Calculated properties

Q: What does r²SCAN give for a Ga atom (bonded to 4 O; 3.52 Å from the defect) at an O vacancy holding two H (charge +2; as one H on metal and a hydroxyl; the missing O was bonded to 2 In and 1 Zn; nearest metals In at 2.1 Å, Zn at 2.1 Å, In at 2.2 Å, Ga at 2.9 Å and Zn at 3.4 Å) in amorphous InGaZnO4 (cooled at 3 K/ps) (remark: not checked against measurements; a learned potential made the glass; without the cell's charged background, about 0.2 eV higher per unit of positive charge; with the core hole its sign may differ)?
A: The initial-state Ga 1s core-level shift (CLS) from the mean Ga binding energy in the defect-free film is 0.04 eV and the ΔEB(Ga 1s, initial state) with respect to the same site in the defect-free cell is 0.27 eV.

Q: What does CCSD(T)//ωB97X-D3(BJ) give for the gas-phase electron-impact dissociative ionization Mo(OH) + e⁻ → OH⁺ + Mo + 2e⁻ (remark: not checked against measurements)?
A: The thermochemical threshold Eth(0 K) is 16.50 eV.

Task: estimate the ωB97M-V with measured sublimation enthalpies result for the reaction Rh(Me-amd)(CO)2(g) + 5/2 O3(g) → Rh(s) + CH3NC(CH3)NCH2(g) + 2 CO2(g) + 5/2 O2(g) + 1/2 H2O(g) (Me-amd: N,N'-dimethylacetamidinate) (remark: this method missed its lab check).
Answer: reaction enthalpy at 298 K -10.61 eV

Q: What does HSE06 (partly with r²SCAN force constants) + T-matrix and Boltzmann transport give for a Hf dopant on a Ga site in zinc blende GaP (net charge +1 per defect, number density 1 x 10^20/cm^3, scattering by free charge carriers excluded) (remark: the same calculation in r2SCAN missed its lab check on dopants that give free carriers; the defect's scattering is probably a little low; from a small supercell, whose images affect the defect strongly)?
A: The phonon thermal conductivity degradation (T = 300 K) is 72 % and the thermal resistivity increment ΔW (300 K) is 22 m K/kW.

Q: What does r²SCAN ΔSCF on r²SCAN+rVV10 geometries give for an F atom (bonded to Si of the surface; one of 2 alike) of reacted NF3 (split into FN (on Si) and 2 × F (on Si)) on Si(100)-(2×1), with one H on each dimer atom (coverage 0.85 per nm²) (remark: not checked against measurements; other products may be lower)?
A: The F 1s XPS chemical shift referenced to the F atom bonded to N in the free NF₃ molecule is -3.84 eV, the F 1s XPS shift due to initial-state effects, relative to N-bound F in NF₃ vapor is -2.30 eV and the F 1s final-state shift (screening part only) vs. N-bonded F in NF₃(g) is -1.54 eV.

Task: estimate the ωB97M-V//ωB97X-D3(BJ) result for gaseous Mo(PhEt)(CO)3 (name: tricarbonyl(ethylbenzene)molybdenum).
Answer: energy change of the cation on relaxation from the neutral geometry -0.39 eV

Task: estimate the LAK on r²SCAN geometries result for 3.0×10²¹ cm⁻³ Sb-doped SiC (polytype 4H, P63mc, C-site dopant fraction 6.25%) (periodically repeated neutral dopants, h site coordinated by 4 Si, r2SCAN lattice constants of the pristine host, site symmetry 3m, no SOC) (remark: not checked against measurements; another form is close in energy, and other methods may prefer it; the valence band edge is ill-defined).
Answer: calculated mean energy of the lowest majority-spin Sb p level in the gap (above the valence band edge) 0.060 eV, calculated bottom of the lowest majority-spin Sb p level in the gap (above the valence band edge) -0.200 eV, calculated top of the lowest majority-spin Sb p level in the gap (above the valence band edge) 0.340 eV, filling of the lowest majority-spin Sb p level in the gap 100 % and share on Sb of the lowest majority-spin Sb p level in the gap 37 %

Task: estimate the r²SCAN-D4/SMD//B3LYP-D4 with 12 explicit outer waters result for the aqueous equilibrium [Ce(H2O)9]⁴⁺ + H3SiO4⁻ ⇌ [Ce(H3SiO4)(H2O)7]³⁺ + 2 H2O (ligand, in any protonation state: silicate) (remark: the same calculation in ωB97M-V/SMD missed its lab check; the method's mean absolute error on like measurements is 1.9 log units).
Answer: lg K for complex formation at 25 °C 7.5

Q: What does r²SCAN+rVV10 give for the etch step HBr(g) → Br (on 1 Ti) + H (on 1 O) (HBr splitting its H-Br bond, starting over Ti and O) on fluorinated anatase TiO2(001), with 4.7 terminal F per nm² (A = 1.28 nm² per surface cell) (remark: not checked against measurements; a higher saddle may lie on the way; the saddle covers only a later part of the step)?
A: The Ea from the adsorbed state is 0.20 eV, the ΔETS (relative to the separated reactants) is -0.11 eV and the highest overall barrier between any state and a later state on the energy profile is 0.20 eV.

Task: estimate the B3LYP-D4/C-PCM with 12 explicit outer waters result for the [Sn(C₃H₄N₂)(H₂O)₃]²⁺ complex in water (seesaw, singlet, ligand bound by 1 ring N, protonated at ring N; ligand, in any protonation state: pyrazole).
Answer: avg. d(Sn–N_ring) 2.308 Å, mean Sn–O(water) bond distance 2.359 Å, number of H-bonds donated by the solute to the outer waters 7 and number of hydrogen bonds donated to the solute by outer-shell water molecules 2

Q: What does HSE06 on r²SCAN geometries give for an O atom (bonded to 1 In, 1 Ga and 2 Zn; 3.20 Å from the defect) at an O vacancy holding two H (charge +2; as one H on metal and a hydroxyl; the missing O was bonded to 3 In and 1 Ga; nearest metals Ga at 1.8 Å, In at 2.3 Å, In at 2.3 Å, In at 2.3 Å and In at 3.5 Å) in amorphous 5:1:3 indium-gallium-zinc oxide (remark: such values missed their lab check; a learned potential made the glass)?
A: The C_Q (e²qQ/h) of ¹⁷O is 3.27 MHz.

Task: estimate the HSE06 on r²SCAN+rVV10 geometries result for polar o-Hf₀.₅Zr₀.₅O₂ with 6.25% of the cations replaced by Ti (ε = -1% (biaxial), (111) film, Hf₁₅Zr₁₅Ti₂O₆₄ SQS supercell, uniform P reversal, oxygen moving across the cation planes via a Pbcm structure) (remark: not checked against measurements).
Answer: ferroelectric switching barrier 156.6 meV per formula unit

Task: estimate the r²SCAN-D4//ωB97X-D3(BJ) result for the gas-phase dissociation TaOCl2 → TaOCl + Cl (remark: not checked against measurements; a ground state's spin is unsure; lacks the spin-orbit correction).
Answer: BDE at 0 K 5.45 eV

Task: estimate the ωB97M-V/SMD//B3LYP-D4 with 12 explicit outer waters result for aqueous [Cu(CHN4)(H2O)2] (T-shaped, singlet, ligand bound by 1 ring N; ligand, in any protonation state: tetrazolate).
Answer: intrinsic atomic orbital charge summed over the explicit outer waters -0.08 e

Task: estimate the r²SCAN result for a Ti dopant on a Ni site in AlNi [Pm-3m].
Answer: Ti Bader charge 0.79 e, μ(Ti) 1.05 Bohr magnetons, Ω_rel 9.6 Å³, minimum Ti-Al distance 2.59 Å and minimum Ti-Ni distance 2.84 Å

Q: What does GGA-PBEsol give for wurtzite AlN with Er on 8.33% of the cation sites (stress-free, one quasi-random Al44Er4N48 cell) (remark: the same calculation in r2SCAN+rVV10 missed its lab check)?
A: The ordinary component of the high-frequency dielectric tensor, E ⊥ c is 4.83 and the high-frequency dielectric constant parallel to the c axis is 5.05.

Q: What does PBEsol on r²SCAN geometries give for Mo interstitial in a-In₂O₃ (charge state 0, averaged over the lowest-energy site in each cell) (remark: not checked against measurements; a learned potential made the glass; charge or spin leaves the guest in some cells)?
A: The incorporation energy with respect to bulk Mo is -0.61 eV and the solution energy referenced to the isolated Mo atom is -7.72 eV.

Q: What does CCSD(T)//ωB97X-D3(BJ) give for gaseous TeCl3 (name: tellurium trichloride)?
A: The adiabatic electron affinity is 3.79 eV.

Q: What does HSE06 on r²SCAN geometries give for ZnO:Sb (P6₃mc) with [Sb] = 8.8×10²⁰ cm⁻³ (2.08% of Zn sites) (neutral impurities periodically arranged on sites of 3m symmetry, undoped crystal's r2SCAN cell dimensions, no spin-orbit interaction) (remark: this method missed its lab check; another form is close in energy, and other methods may prefer it)?
A: The calculated band gap change of the undoped host at the same electron concentration in a jellium background is -0.105 eV, the absorption-edge upshift ΔE (undoped host + jellium, same electron concentration n) is 1.056 eV, the Drude effective mass of the pure host with as many conduction electrons on a homogeneous positive background is 0.411 m₀ and the bare free-carrier plasmon energy of the impurity-free host with the same number of added electrons in jellium is 1.72 eV.

Q: What does r²SCAN give for an In atom (bonded to 6 O; 3.23 Å from the defect) at interstitial H (charge -1; as H on metal; nearest metals Zn at 1.8 Å, In at 1.8 Å, Ga at 2.5 Å, Ga at 3.1 Å and In at 3.2 Å) in amorphous 2:2:1 indium-gallium-zinc oxide (remark: such values missed their lab check, which had only other elements; a learned potential made the glass; usually not the lowest form at this charge)?
A: The ¹¹⁵In NMR quadrupolar coupling parameter C_Q is -377 MHz and the asymmetry parameter η of the electric field gradient tensor is 0.73.

Q: What does transition-state theory on rev-vdW-DF2//r²SCAN+rVV10 give for the reaction Mo(NtBu)2(NMe2)2 → Mo(NtBu)(NMe2)2* + NtBu* (Mo(NtBu)2(NMe2)2 = bis(tert-butylimido)bis(dimethylamido)molybdenum) at a full inhibitor layer of bis(dimethylamino)dimethylsilane (bound by SiMe2(NMe2)2 → SiC4H12N* + C2H6N*; 1.3 per nm²) on bare W(110) (1.48 nm² cell, gas at 10 Pa) (remark: not checked against measurements; from a constrained structure, not a true saddle; the inhibitors move aside, over an unknown barrier; with estimated vibrations)?
A: The lg(k/s⁻¹) for the reaction starting from the adsorbed state, 250 °C is -39.7.

Q: What does optB88-vdW//r²SCAN+rVV10 give for the reaction Ge-H* + Ge2H6 → Ge-GeH2(GeH3)* + H2 on Ge(100)-(2×1), with one H on each dimer atom (1.28 nm² cell) (remark: not checked against measurements)?
A: The reaction energy to the adsorbed products, relative to the separated reactants is -0.80 eV, the ΔE, separated reactants → separated products is -0.76 eV and the energy cost of desorbing the volatile by-product is 0.04 eV.

Task: estimate the r²SCAN+rVV10 result for perovskite-structured BaSnO₃ ((001) film, -2% epitaxial strain, I4/mcm structure) (remark: not checked against measurements).
Answer: effective coordination number (ECoN) of Sn 6, maximum displacement of tin atoms from their ideal sites 0.00 Å and maximum displacement of oxygen atoms from their ideal sites 0.09 Å

Q: What does LDA on PBEsol geometries give for randomly placed N vacancies in HfN [Fm-3m] (5.8 per 100 lattice sites, or 12% of the N sites)?
A: The Fermi-level DOS per atom is 0.32 states/(eV atom).

Q: What does ωB97M-V//ωB97X-D3(BJ) give for the gas-phase dissociative electron attachment e⁻ + SiCl2(OH)2 → SiCl(OH)2 + Cl⁻ (remark: not checked against measurements)?
A: The thermochemical threshold Eth(0 K) is 1.41 eV.

Q: What does HSE06 on r²SCAN geometries give for an O atom (bonded to 3 Ga; 2.82 Å from the defect) at an O vacancy (charge 0; the missing O was bonded to 3 Ga; nearest metals Ga at 1.5 Å, Ga at 1.7 Å, Ga at 2.0 Å, Ga at 2.8 Å and Ga at 3.1 Å) in a-Ga₂O₃ (remark: such values missed their lab check; a learned potential made the glass)?
A: The C_Q (e²qQ/h) of ¹⁷O is 3.85 MHz.

Q: What does scalar-relativistic r²SCAN give for the Na + Mo system (two neutral atoms in free space) (Φ = V/VC, with VC the bare-nucleus Coulomb repulsion, lowest electronic state found) (remark: not checked against measurements)?
A: The ratio of the interatomic potential to the unscreened nuclear Coulomb repulsion at 0.2 Å is 0.262, the ratio of the interatomic potential to the unscreened nuclear Coulomb repulsion at 0.25 Å is 0.202, the ratio of the interatomic potential to the unscreened nuclear Coulomb repulsion at 0.3 Å is 0.158, the ratio of the interatomic potential to the unscreened nuclear Coulomb repulsion at 0.35 Å is 0.126, the ratio of the interatomic potential to the unscreened nuclear Coulomb repulsion at 0.4 Å is 0.103 and the ratio of the interatomic potential to the unscreened nuclear Coulomb repulsion at 0.45 Å is 0.0854.

Task: estimate the TASK result for an O vacancy near the Al₂O₃/4H-SiC(0001) interface (3.4 Å deep in a-Al₂O₃ on Si-face 4H-SiC (0001), interface 1, 3 Al neighbours) (remark: one site in one model; shallow levels aren't counted; includes a wider rearrangement of the stack; a lower structure may be missing).
Answer: stable charge state at the VBM of 4H-SiC 2 e and equilibrium charge state at EF = EC in 4H-SiC 0.00 e

Q: What does harmonic transition-state theory on optB88-vdW//rev-vdW-DF2 give for the formation of Ru* and Cl* from RuCl* on the Ru(0001) surface with O preadsorbed at an areal density of 11.8 nm⁻² (lateral cell area: 1.02 nm²) (remark: the same calculation in rev-vdW-DF2 missed its lab check on clean surfaces' barriers; the layer rearranges into a higher form than its reference, and a lower one may exist; no saddle, and the path may rise further)?
A: The 200 °C forward rate constant, log10(k/s⁻¹) is 6.1, the 300 °C forward rate constant, log10(k/s⁻¹) is 7.2, the 400 °C forward rate constant, log10(k/s⁻¹) is 7.9 and the log₁₀(k_−1/s⁻¹), reverse step, per site with θ = 1 for each reacting adsorbate, T = 300 °C is 13.0.

Task: estimate the RPBE//rev-vdW-DF2 result for the reaction Al(Me-amd)(CH3)* → Al(Me-amd)* + CH3* on Co(0001) (Me-amd: N,N'-dimethylacetamidinate).
Answer: Ea from the adsorbed reactant 2.33 eV

Task: estimate the r²SCAN+rVV10 result for a regular Ge-O bond near the interface of GeO2 on Ge(001) (1.4 Å into the amorphous GeO2 from interface 1, total charge 0, reaction: Ge-O + HF → Ge-F + H-O) (remark: one path at one site in one model; may include a change elsewhere in the stack; the bonds that change differ from those named; the reactants have a lower arrangement; not checked against measurements).
Answer: energy change of the reaction (products minus reactants) -0.11 eV

Task: estimate the CCSD(T)//PBE0-D3(BJ) result for the gas-phase reaction GeH3F → GeH2 + HF (remark: not checked against measurements).
Answer: one-step activation enthalpy at 298 K 258.2 kJ/mol